hexagonal BaZnGe (112̄0) in No. 194, slab thickness = 6.6 Å by DFT (r2SCAN) => near-Fermi-level density of states (DOS, window half-width ≈ 0.2 eV) 0.508 states/eV per atom
orthorhombic W₂RuCuAl₄ in No. 25, V_Al⁰ (next to 6 Al, 2 Ru and 4 W), simulation box of 32 atoms by DFT (LDA) => near-Fermi-level density of states (DOS, window half-width ≈ 0.4 eV) 0.518 states/eV per atom
cubic PtBiSb (001) in No. 198, slab thickness = 13.2 Å by DFT (LDA) (remark: doubtful: it includes the strain energy of another functional's geometry) => surface energy σ 0.94 J/m^2
monoclinic Ba₂Mg₂ScBi₄ (001) in No. 12, slab thickness = 14.4 Å by hybrid DFT (HSE06) (remark: doubtful: it includes the strain energy of another functional's geometry) => surface energy σ 0.39 J/m^2
Cd2HgZnTe4 in P-42m by PBEsol+D3 => theoretical largest spacing between adjacent energy levels near the Fermi level 0.387 eV, theoretical HOMO-LUMO gap 0.387 eV
orthorhombic LaNi₂SbC in No. 63 by DFT (r2SCAN) => formation energy from the elements -0.40 eV atom⁻¹
tetragonal PtAg (110) in No. 129, slab thickness = 7.9 Å by DFT (r2SCAN) => surface energy σ 1.49 J/m^2
orthorhombic Ti₆TaIn₅ in No. 65 by vdW-DF2 => near-Fermi-level density of states (DOS, window half-width ≈ 0.4 eV) 0.968 states/eV per atom
KSnH in Ama2 by DFT (PBEsol) => electron band mass 0.42 mₑ
hexagonal Zr₂Cr₃Si in No. 194, V_Si⁰, 36-atom supercell, elemental reference states by r²SCAN+SOC (remark: doubtful: it includes the strain energy of another functional's geometry) => defect formation energy 4.92 eV
monoclinic ordered Mg₀.₆₂₅Zn₀.₃₇₅ in No. 12, Sn_Zn (next to 8 Mg and 4 Zn), 1 out of 12 by TM (remark: doubtful: it includes the strain energy of another functional's geometry) => substitution energy -0.02 eV
triclinic Ta₂AgF₁₂ in No. 2, O_F (site 4 of 6), 1 out of 24 by rVV10 => near-Fermi-level density of states (DOS, window half-width ≈ 0.4 eV) 0.188 states/eV per atom
cubic V₂Al₃ (001) in No. 213, slab thickness = 6.6 Å by DFT (PBEsol) => workfunction 4.26 eV
orthorhombic RbAgO₂ in No. 63, Cl_O, 1 out of 16 by r²SCAN+D4 => net spin magnetic moment per cell 1 Bohr magnetons, maximum local spin moment 0.365 Bohr magnetons
cubic Cs₂NaLuAt₆ in No. 225, Na_At⁰, simulation box of 30 atoms by TM => theoretical largest spacing between adjacent energy levels near the Fermi level 1.779 eV, theoretical HOMO-LUMO gap 0.419 eV
monoclinic PbCd₂ZnSe₄ (010) in No. 8, slab thickness = 6.4 Å by PET-MAD-S 1.6 (machine-learned potential) => surface energy σ 0.26 J/m^2
triclinic Au₅Ag₂In₆Sb₂ in No. 1, Ge_In (site 4 of 6), 1 out of 12 by DFT (r2SCAN) => near-Fermi-level density of states (DOS, window half-width ≈ 0.4 eV) 0.309 states/eV per atom
orthorhombic ordered TiSi₀.₅Ge₁.₅ in No. 21 by r²SCAN+SOC => near-Fermi-level density of states (DOS, window half-width ≈ 0.4 eV) 0.363 states/eV per atom
Sc3HfSn2C2 in P3m1, neutral Sc-on-Hf antisite, 32-atom cell by hybrid DFT (HSE06) => near-Fermi-level density of states (DOS, window half-width ≈ 0.4 eV) 0.288 states/eV per atom
Ti2Pt2In, (100) film, about 7 Å thick (on the ordered crystal's own axes), with Pd for the outermost Pt by DFT (PBEsol) => near-Fermi-level density of states (DOS, window half-width ≈ 0.2 eV) 1.132 states/eV per atom
2H-SnS2 in P-3m1, sheet, 5 layers by r²SCAN+rVV10 => electron band mass 0.38 mₑ
rhombohedral Zr₈C₅N₃ in No. 166 by DFT (LDA) => near-Fermi-level density of states (DOS, window half-width ≈ 0.4 eV) 0.238 states/eV per atom
TaAu5 in Amm2, (010) surface, 5.6 Å film by DFT (PBEsol) (remark: doubtful: the cells may differ in a second way, such as a distortion that only some of them made, so their differences needn't come from the stated change) => surface energy σ 1.15 J/m^2
cubic Ni₄AgIn in No. 216, Fe_Ni, 1 out of 16 by optB88-vdW (remark: doubtful: it includes the strain energy of another functional's geometry) => substitution energy 0.25 eV
Ta2CrRu in Fm-3m, Mn substituting for Ru, 1 in 8 by DFT (r2SCAN) => substitution energy 0.77 eV
HfPd in Cmcm, Pt substituting for Pd, 1 in 12 by hybrid DFT (HSE06) => substitution energy -1.06 eV
α-Ta2C in P-3m1, Ru substituting for Ta, 1 in 18 by DFT (r2SCAN) => substitution energy 1.86 eV
tetragonal Sc₃AuGa₂ (110) in No. 123, slab thickness = 4.8 Å by PET-OMat-S (machine-learned potential) => surface energy σ 1.12 J/m^2
cubic V₂MoMn in No. 225, Ti_V, dopant: Ti, 12.5% by DFT (r2SCAN) => cell length a 5.946 angstrom, average nearest-neighbor distance at the 8-coordinate dopant site 2.596 angstrom, relative variation of the volume per atom 1.305 %
orthorhombic TaV₂Si₆ in No. 21, Vac_V⁰, 36-atom supercell, elemental reference states by hybrid DFT (HSE06) (remark: doubtful: it includes the strain energy of another functional's geometry) => defect formation energy 3.74 eV
tetragonal Pt₄NiAg (110) in No. 123, slab thickness = 5.8 Å by hybrid DFT (HSE06) (remark: doubtful) => workfunction 5.05 eV
tetragonal ScGa₃Al₂N₆ in No. 115, Zn_Ga (site 1 of 2), 1 out of 12 by DFT (r2SCAN) (remark: doubtful) => net spin magnetic moment per cell 0.333 Bohr magnetons, maximum local spin moment 0.103 Bohr magnetons